We ran r²SCAN on an extra Co atom in amorphous Zr2Al2O7 (mean over cells' lowest sites) (remark: not checked against measurements; a learned potential made the glass) and found that its charge-state transition level (3+/2+) referenced to the VBM is 0.88 eV and its charge-state transition level (2+/1+) referenced to the VBM is 2.43 eV.
We ran ωB97M-V/C-PCM//B3LYP-D4 with no outer waters on the aqueous equilibrium [Pt(OH)4(H2O)2] + C3H4N2 ⇌ [Pt(C3H4N2)(OH)4(H2O)] + H2O (ligand, in any protonation state: pyrazole) (remark: not checked against measurements, and ωB97M-V/SMD's mean absolute error on binding constants is 9.3 log units) and found that its log K_eq at 25 °C is 10.9.
We ran r2SCAN+rVV10 on the reaction O-GaEt2* + N2O → O-GaEt(OEt)* + N2 (oxidant's insertion; following O-H* + GaEt3 → O-GaEt2* + C2H6; the grafted Ga is bonded to one O and one OH of the surface) on hydroxylated α-cristobalite SiO2(101) (single silanols, 4.9 OH/nm²) (1.63 nm² cell) and found that its TS bond length of the new Ga-O bond is 1.91 Å, its TS bond length of the new C-O bond is 2.35 Å, its saddle-point distance R(Ga···C) of the bond broken in the reaction is 2.10 Å, its saddle-point distance R(O···N) of the bond broken in the reaction is 1.55 Å and its lower bound on the imaginary frequency of the transition state is 673 cm⁻¹.
We ran harmonic transition-state theory on rev-vdW-DF2 on the reaction Si2Cl6* → 2 SiCl3* on Si-terminated PtSi(011) (axes b < a < c) precovered with 17.7 Pt per nm² (1.58 nm² cell) (remark: this method missed its lab check on clean surfaces' barriers; a lower path, on which other bonds change too, may exist; only an estimate, as no saddle converged; may be too fast, as any rise to the separated fragments isn't counted) and found that its log10 of the rate constant of the forward reaction in s⁻¹ at 200 °C is 7.4, its log10 of the rate constant of the forward reaction in s⁻¹ at 300 °C is 8.4, its log10 of the rate constant of the forward reaction in s⁻¹ at 400 °C is 9.1 and its log10 of the fraction of gas-phase collisions with the surface that lead to reaction at 300 °C is -2.3.
We ran HSE on a tellurium–zinc divacancy in cubic TeZn in F-43m (in its lowest form at each charge) (remark: not checked against measurements) and found that its thermodynamic transition level ε(0/-2) relative to the valence band maximum at a hydrostatic volumetric strain of -1.5% is 1.589 eV, its thermodynamic transition level ε(0/-2) relative to the valence band maximum at a hydrostatic volumetric strain of +1.5% is 1.744 eV, its thermodynamic transition level 0/-2 above the valence band edge for -2% biaxial strain on (001), in the most stable defect orientation is 1.461 eV, its thermodynamic transition level 0/-2 above the valence band edge for +2% biaxial strain on (001), in the most stable defect orientation is 1.643 eV, its CTL (0/-2) from the valence band edge at -1% strain, [110] uniaxial loading, most favourable orientation is 1.575 eV and its CTL (0/-2) from the valence band edge at +1% strain, [110] uniaxial loading, most favourable orientation is 1.662 eV.
We ran GGA-PBEsol on the band of the symmetric C-H stretch of CH3 bonded to Ga (one mode per cell) at the reacting site after the step O-GaMe2* + H2O → O-GaMe(OH)* + CH4 (earlier: GaMe3 binds at O-H and loses Me as CH4) on a-InGaZnO4 with 6.9 surface OH sites per nm² (1.2 nm² cell) (remark: one small patch, and a learned potential made the glass; the product may have lower forms) and found that its average bond length for the stretching mode is 1.101 Å.
We ran r2SCAN ΔSCF on r2SCAN+rVV10 geometries on an O atom (in C6H14O3V; bonded to V) of the adsorbed product of the step Si-H* + VO(OiPr)3 → Si-VO(OiPr)2* + iPrOH on Si(100)-(2×1) with two H atoms per dimer, one at each end (coverage 0.85 per nm²) (remark: not checked against measurements; the product may have lower forms) and found that its initial-state part of the O 1s shift (relative to O bonded to V in gaseous VO(OiPr)3) is 0.47 eV.
We ran r2SCAN with HSE06 band edges on an interstitial tantalum atom in cubic ordered Ga0.25Al0.75P in P-43m (an ordered alloy) (remark: a lower state may be missing; such peaks were too low in GaN) and found that its peak photon energy emitted if electron capture by the +2 charge state is radiative is 1.09 eV.
When HF adsorbed on Al-terminated D023-ZrAl3(110) is calculated with r2SCAN+rVV10//rev-vdW-DF2 (remark: the same calculation in rev-vdW-DF2 missed its lab check on binding energies; some starts fell apart, so it may be short-lived), the harmonic ΔG_ads at 200 °C, 10 Pa is 0.66 eV, the harmonic ΔG_ads at 300 °C, 10 Pa is 0.86 eV and the harmonic ΔG_ads at 400 °C, 10 Pa is 1.05 eV.
When aqueous Zr–N bond cleavage by H2O2 (O–O bond intact) in the Zr(OH)3-NHZr(OH)3 cluster model of an oxidized zirconium nitride surface (3 further explicit waters, etchant at 1 mol/L, a path on which the metal first binds the new group) is calculated with ωB97M-V/SMD//B3LYP-D4 (remark: this method missed its lab check; the metal has fewer neighbors than in many solids, so may react far more easily than its film; the metal may hold too few waters; ωB97M-V's barriers on metals are below measured ones; forms with a further bridge, which can be much lower, were left out), the log10(k_Eyring/s⁻¹) per bond at 25 °C with 1 mol/L etchant is 2.5.
When the O atom (of those within 4 Å) whose 1s level changes most at an O vacancy (charge +2) in a-In–Ga–Zn–O with cation ratio In:Ga:Zn = 1:3:6 is calculated with r2SCAN with half a core hole (remark: such values missed their lab check; a learned potential made the glass; some sites aren't minima in HSE06; most sites include a lasting rearrangement of the glass), the site-averaged oxygen K-edge X-ray absorption centroid shift (3 sites bonded to 1 gallium and 2 zinc atoms, each referenced to the same atom without the defect) is 0.06 eV, the site-averaged oxygen K-edge X-ray absorption centroid shift (6 sites bonded to 1 gallium and 3 zinc atoms, each referenced to the same atom without the defect) is -0.25 eV, the averaged shift in the mean absorption energy of the O K edge relative to the same atom without the defect, 4 sites bonded to 1 In, 1 Ga and 1 Zn is -0.09 eV, the averaged shift in the mean absorption energy of the O K edge relative to the same atom without the defect, 7 sites bonded to 1 In, 1 Ga and 2 Zn is -0.09 eV, the site-averaged oxygen K-edge X-ray absorption centroid shift (3 sites bonded to 1 indium and 3 zinc atoms, each referenced to the same atom without the defect) is 0.05 eV and the site-matched ΔE_c of the O K edge relative to the pristine host, averaged over 3 sites bonded to 4 Zn is -0.17 eV.
We ran DD-RSH-CAM on silver at the carbon position in orthorhombic CN4Si2 in Aea2 and found that its nearest-neighbour Ag–N distance, charge state -2 is 2.02 Å, its Ag displacement from the ideal lattice site, charge state -2 is 0.81 Å, its nearest-neighbour Ag–N distance, charge state -3 is 2.06 Å and its Ag displacement from the ideal lattice site, charge state -3 is 0.82 Å.
When an In atom (with a share of the trapped electrons; neighbours O at 2.10, 2.15, 2.19, 2.33 and 2.60 Å; nearest metal In at 3.10 Å; 1.85 Å from the defect) at an O vacancy (charge 0; the missing O was bonded to 3 In; nearest metals In at 1.7 Å, In at 1.8 Å, In at 2.1 Å, In at 3.5 Å and In at 3.8 Å) in amorphous In-Zn oxide (In:Zn = 5:1) is calculated with LAK on r2SCAN geometries (remark: such values missed their lab check, which had only other elements; a learned potential made the glass; it may ionize in a larger cell), the ¹¹⁵In NQCC (C_Q) is 236 MHz and the η_Q is 0.46.
When gaseous SiCpH2 (name: (cyclopentadienyl)dihydridosilicon) is calculated with ωB97M-V//ωB97X-D3(BJ), the Si(3p) character of the attached electron's orbital at the anion's equilibrium geometry is 65 %, the Si(3s) character of the attached electron's orbital at the anion's equilibrium geometry is 22 %, the H(1s) character of the attached electron's orbital at the anion's equilibrium geometry is 7 %, the C(2p) character of the attached electron's orbital at the anion's equilibrium geometry is 5 % and the √⟨r²⟩ of the excess-electron orbital at the anion's equilibrium structure is 1.8 Å.
We ran transition-state theory with Eckart tunneling on PW6B95-D3(BJ)//ωB97X-D3(BJ) on the gas-phase ligand exchange GaF3 + SiH2I2 → GaF2I + SiH2FI (remark: not checked against measurements; overstated, as the saddle lies below the reactants) and found that its log10 k at 100 °C (high-pressure limit, k in cm³ molecule⁻¹ s⁻¹) is -9.7, its log10 k at 200 °C (high-pressure limit, k in cm³ molecule⁻¹ s⁻¹) is -9.9, its log10 k at 300 °C (high-pressure limit, k in cm³ molecule⁻¹ s⁻¹) is -10.5 and its log10 k at 400 °C (high-pressure limit, k in cm³ molecule⁻¹ s⁻¹) is -11.1.
When C diffusion along the Ru(0001)/N-terminated TiN(111) coincidence interface (matched at 16:13 surface cells, rotated by 13.9°, TiN strained by 0.3% and 0.3%) is calculated with GGA-PBEsol (remark: the same calculation in r2SCAN missed its lab check; an idealized interface), the segregation energy relative to the most stable site in bulk Ru (negative = favourable) is -0.41 eV.
We ran harmonic transition-state theory on RPBE//rev-vdW-DF2 on the splitting of surface-bound N2H4 into 2 surface-bound NH2 fragments on the (0001) face of ruthenium already carrying 9.8 CO per square nanometer (1.02 nm² cell) (remark: any barrier to entering the layer is left out) and found that its log10(s_r) at 300 °C, with s_r the reactive sticking coefficient without blocking by the layer is -4.9.
We ran HSE on barium at the cadmium position in wurtzite CdS in P63mc (remark: a further charge may be stable) and found that its stable dopant charge state q (the only one) is 0.00 e.
We ran optB88-vdW//rev-vdW-DF2 on the reaction SiH3N(CH3)2* → N(CH3)2* + SiH3* on Si-terminated IrSi(011) (axes b < a < c) precovered with 19.1 Ir per nm² (1.57 nm² cell) (remark: the same calculation in rev-vdW-DF2 missed its lab check on clean surfaces' barriers; only an estimate, as no saddle converged; a reactant or product has no intact minimum; further bonds break past the saddle) and found that its transition-state energy referenced to the vapour-phase reactant is -1.38 eV.
When an interstitial aluminum atom in orthorhombic N2OSi2 in Cmc21 is calculated with HSE (remark: a lower state may be missing; the guest may have taken a host atom's site; a charge may not be stable; the host's gap may be too narrow; this method missed its lab check), the charge-state transition level (1−/2−) referenced to the VBM is 5.30 eV and the charge-state transition level (1−/2−) under the CBM is 1.30 eV.
When iron at the yttrium position in cubic O3Y2 in Ia-3 (on the Y site with 6 O neighbours at a mean 2.28 Å, net spin 5 μB at charge 0 and 4 μB at charge -1) is calculated with DD-r2SCAN + one-dimensional multiphonon theory with HSE06 coupling (remark: such values missed their lab check badly, and real capture can be far faster), the direct multiphonon electron capture cross-section at room temperature, charge state 0 is 4.3e-19 cm².
When gaseous IrO2F2 (name: difluorodioxoiridium) is calculated with binary-encounter-Bethe (BEB) theory on G0W0 levels//ωB97X-D3(BJ) (remark: not checked against measurements), the σ_ion (total, electron impact, 12 eV) is 0.0578 Å², the σ_ion (total, electron impact, 15 eV) is 0.411 Å², the σ_ion (total, electron impact, 20 eV) is 2.04 Å², the σ_ion (total, electron impact, 30 eV) is 5.13 Å², the σ_ion (total, electron impact, 50 eV) is 8.32 Å² and the σ_ion (total, electron impact, 70 eV) is 9.54 Å².
We ran r2SCAN with half a core hole on an O atom (neighbours Zn at 1.86 Å (which has 4 O), Ga at 1.89 Å (5 O), Ga at 1.92 Å (5 O)) in amorphous Ga-Zn oxide (Ga:Zn = 2:1) (defect-free, quenched sample 5, 1 eV broadening, energy scale calibrated to ZnO's measured peak) (remark: such values missed their lab check; a learned potential made the glass) and found that its O K-edge absorption threshold (taken at a cross-section of 0.25 Mb) is 532.58 eV, its intensity-weighted mean energy of the O K-edge absorption (528–548 eV) is 539.20 eV, its energy of the 1st of 3 peaks in the oxygen K-edge X-ray absorption spectrum is 535.0 eV, its energy of the 2nd of 3 maxima in the oxygen K-edge X-ray absorption spectrum is 537.5 eV and its O K-edge absorption peak energy (3rd of 3 peaks) is 544.2 eV.
When Ag at the W Σ3 (111) symmetric tilt GB with [1-10] tilt axis (bcc) (one solute atom per 0.70 nm²) is calculated with GGA-PBEsol (remark: only its sign in r2SCAN was checked against measurements), the effect of solute on work of separation, per solute atom, Rice-Wang (positive = cohesion-enhancing, negative = embrittling), ground-state solute site on either fracture surface is -1.46 eV.
When an In atom (neighbours O at 2.11, 2.11, 2.12, 2.18 and 2.18 Å; nearest metal Zn at 3.02 Å; 2.19 Å from the defect) at an O vacancy (charge +2; the missing O was bonded to 2 In and 2 Zn; nearest metals Zn at 2.1 Å, In at 2.2 Å, In at 2.3 Å, Zn at 2.4 Å and Zn at 3.2 Å) in a-In–Ga–Zn–O with cation ratio In:Ga:Zn = 5:1:6 is calculated with r2SCAN ΔSCF (remark: not checked against measurements; a learned potential made the glass; without the cell's charged background, about 0.2 eV higher per unit of positive charge), the In 3d XPS binding energy shift vs. the mean over In atoms in the defect-free film is 0.09 eV.
We ran r2SCAN+rVV10 on Li/Ta co-doped rocksalt GaN with 8.33% Li and 8.33% Ta on the cation sites (stress-free, one quasi-random Ga40Li4Ta4N48 cell) and found that its average effective coordination number of N is 5.8 and its mean bond length at N sites is 2.108 Å.
We ran rev-vdW-DF2 on the reaction Al(N(CH3)2)(EtCp)* → Al(EtCp)* + N(CH3)2* on Al-terminated NiAl(100) (remark: this method puts whole depositions too far uphill; an adsorbate's ring lies on the surface, and has nearly left its metal) and found that its reaction energy with each species adsorbed separately is 0.15 eV.
When chromium at the tin position in cassiterite (O2Sn) (charge 0, spin 1, about D2h symmetry, nucleus: O with 3 Sn at 2.05 to 2.07 Å, 3.8 Å from the atom with the most spin, mean of 4 alike) is calculated with PBEsol on HSE06 geometries, the ¹⁷O hyperfine coupling (A_xx + A_yy + A_zz)/3 is -3.79 MHz, the uniaxial hyperfine constant b of the oxygen-17 nucleus (A∥ = a + 2b) is -0.41 MHz, the ¹⁷O quadrupolar coupling constant C_Q is 6.43 MHz and the net unpaired spin inside the atomic Voronoi polyhedron is 0.006 electrons.
When polar orthorhombic (Pca21) HfO2 with La on 12.5% of the cation sites and compensating vacancies on 3.12% of the O sites, with the dopants filling adjacent cation planes in turn, normal to the polar phase's c axis (stress-free, Hf28La4O62 cell) is calculated with HSE (remark: not checked against measurements; the polar phase is strongly distorted), the VRH bulk modulus is 205 GPa and the shear modulus (Voigt–Reuss–Hill average) is 91 GPa.
When P-4m2 Si3Ge doped with 1.5×10²¹ cm⁻³ Tl (12.5% of the Ge sites) (ordered alloy, periodic array of neutral dopants, at the undoped r2SCAN lattice, no spin-orbit coupling) is calculated with LAK on r2SCAN geometries (remark: the same calculation in HSE06 missed its lab check), the computed ΔE_g on doping (host-like band edges) is -0.324 eV.
We ran r2SCAN with semicore states on an O atom (bonded to 1 In, 1 Ga and 1 Zn at 1.80 to 2.10 Å) in a-In–Ga–Zn–O with cation ratio In:Ga:Zn = 2:1:2 (defect-free, quenched sample 5) (remark: such values missed their lab check; a learned potential made the glass; the sign means little, as η is near 1) and found that its ¹⁷O quadrupolar coupling constant C_Q is -3.45 MHz.
We ran HSE on scandium at the aluminum position in B3 AlP and found that its stable dopant charge state q (the only one) is 0.00 e.